At the optB88-vdW level, TaMoN (P4/nmm) shows a density of states within about 0.4 eV of the Fermi energy of 0.286 states/eV per atom.
According to r²SCAN, a Ni substitutional on Cu (NiCu) in Cu₂Ag₇ (R3̄) (1 in 8) has a density of states within about 0.4 eV of the Fermi energy of 0.276 states/eV per atom.
According to HSE06, a Ni substitutional on Pt (NiPt) (next to 1 Mg and 11 Pt) in Pt₈Mg (I4/mmm) (1 in 24) has a density of states within about 0.4 eV of the Fermi energy of 0.741 states/eV per atom.
At the r2SCAN+SOC level, a K substitutional on Ba (KBa) in GaSrBa₂ (P4/mmm) (1 in 16) shows a density of states within about 0.4 eV of the Fermi energy of 0.957 states/eV per atom.
According to PBEsol, a Mn substitutional on Al (Mn_Al) (site 1 of 2) in D022 vanadium trialuminide (6.67% Mn) has a density of states within about 0.4 eV of the Fermi energy of 0.486 states/eV per atom, an electron spin polarization in an energy window around EF of 10.57 %, a total magnetic moment per cell of 4.018 μB and a maximum local spin moment of 2.987 μB.
According to HSE06, a La substitutional on Ba (LaBa) in ordered Ba₀.₅Sr₀.₅Ge (Pmc2₁) (1 in 8) has a density of states within about 0.4 eV of the Fermi energy of 0.344 states/eV per atom.
At the OFR2 level, Ga₂Zr₂Hf (P4/mbm) shows a density of states within about 0.4 eV of the Fermi energy of 1.001 states/eV per atom.
At the rev-vdW-DF2 level, a Sb substitutional on Se (SbSe) (site 1 of 3) in ordered NbWS₂.₅Se₁.₅ (Pm) (1 in 6) shows a density of states within about 0.4 eV of the Fermi energy of 0.512 states/eV per atom.
According to optB86b-vdW, RuB (P-6m2) has a density of states within about 0.4 eV of the Fermi energy of 0.307 states/eV per atom.
At the r2SCAN+rVV10 level, Cu substituting for Ni in MoPtNi4 (F-43m) (1 in 16) shows a density of states within about 0.4 eV of the Fermi energy of 0.942 states/eV per atom.
According to PBEsol, a neutral Zr vacancy (VZr) in Co₃IrZr₂ (R3̄m) (24-atom cell) has a density of states within about 0.4 eV of the Fermi energy of 1.260 states/eV per atom, a total magnetic moment per cell of 0.000 μB and a maximum local spin moment of 0.001 μB.
According to PBEsol, a neutral Cs vacancy (VCs) in ZnCs₂F₅ (P4/mmm) (32-atom cell) (remark: doubtful: the average over energy may be far from the value at the Fermi level itself, and can even change the other way) has a density of states within about 0.4 eV of the Fermi energy of 0.734 states/eV per atom.
At the SOGGA level, RuNi₃Sr₂Ge₄ (C222) shows a density of states within about 0.4 eV of the Fermi energy of 0.553 states/eV per atom.
At the HSEsol level, Ru4Co3Au2 (Fmm2) (remark: not the ground state; doubtful: it relaxed to a cell whose proportions differ from the given one's by over 8%) shows a density of states within about 0.4 eV of the Fermi energy of 0.538 states/eV per atom, an electron spin polarization in an energy window around EF of -8.06 %, a maximum local spin moment of 2.251 μB and an energy relative to the composition-weighted average of Ru₄Au₅ and Ru₄Co₅ in their I4/mmm forms of -34.99 meV/atom.
At the PBEsol level, a Pt substitutional on Ru (PtRu) in AgRuSc₄ (P4/mmm) (1 in 4) shows a density of states within about 0.4 eV of the Fermi energy of 1.298 states/eV per atom.
According to HSE06, a neutral Fe vacancy (VFe) in Fe₂CaSi₂ (I4/mmm) (25-atom cell) has a density of states within about 0.4 eV of the Fermi energy of 0.360 states/eV per atom, an electron spin polarization in an energy window around EF of 7.25 %, a total magnetic moment per cell of 23.84 μB and a maximum local spin moment of 2.962 μB.